DFT results

a-InGaZnO (In:Ga:Zn = 2:1:1), O atom (neighbours Ga at 1.91 Å (which has 5 O), Ga at 2.02 Å (4 O), In at 2.12 Å (6 O), In at 2.43 Å (7 O); 2.51 Å from the defect) at an O vacancy with one H 2.1 Å away (charge -1; as H on metal; the missing O was bonded to 2 Ga and 1 Zn; the metals nearest to the vacant site are Ga at 1.6 Å, Zn at 1.9 Å, Ga at 1.9 Å, Ga at 2.7 Å and Zn at 3.4 Å) / r²SCAN (remark: not checked against measurements; a learned potential made the glass; it may ionize in a larger cell; metals trap two of the electrons, and in HSE06 such forms are almost never as stable as charge +1; without the cell's charged background, about 0.2 eV higher per unit of positive charge; with the core hole its sign may differ) / O 1s BE shift (initial state only) vs. mean O BE of the defect-free film: 0.17 eV / initial-state O 1s core-level shift (CLS) from the same atom's binding energy in the pristine structure: 0.44 eV